| compound | functional | remark | result |
|---|---|---|---|
| orthorhombic Ca₂Ge(100)/orthorhombic Si₂N₂O(010) junction | r2SCAN+rVV10 | - | ideal work of separation (W_sep) 2.56 J/m²; smallest cross-interface atomic separation 2.32 angstrom; interface dipole -1.35 eV |
| C49 ZrSi₂(001)/tetragonal Si₃Ge(112) [diamond structure (110)] junction | r2SCAN+rVV10 | this method failed a lab check: work of separation | ideal work of separation (W_sep) 1.95 J/m² |
| monoclinic Cu₂SiS₃(010)/cubic CsBr(110) junction | r2SCAN+rVV10 | - | ideal work of separation (W_sep) 0.37 J/m²; smallest cross-interface atomic separation 2.35 angstrom; interface dipole 1.65 eV |
| I4/mcm Mo2B(101) on C2/c Nb2O5(100) | r2SCAN+rVV10 | this method failed a lab check: work of separation | ideal work of separation (W_sep) 2.29 J/m² |
| rhombohedral Ca₂Pt₃O₈(0001)/monoclinic V₂O₅(001) junction | r2SCAN+rVV10 | - | ideal work of separation (W_sep) 0.75 J/m²; smallest cross-interface atomic separation 2.37 angstrom; interface dipole -2.71 eV |
| monoclinic Ta₂Se₃(10-1)/orthorhombic Sr₂PdO₃(001) junction | r2SCAN+rVV10 | this method failed a lab check: work of separation | ideal work of separation (W_sep) 0.51 J/m² |
| hexagonal Sc₂O₂S(0001)/tetragonal CdZnTe₂(112) [zincblende (110)] junction | r2SCAN+rVV10 | - | ideal work of separation (W_sep) 0.30 J/m²; smallest cross-interface atomic separation 2.00 angstrom; interface dipole -0.56 eV |
| tetragonal Hf₃Ge₂(110)/orthorhombic Al₂TiO₅(010) junction | r2SCAN+rVV10 | this method failed a lab check: work of separation | ideal work of separation (W_sep) 2.63 J/m² |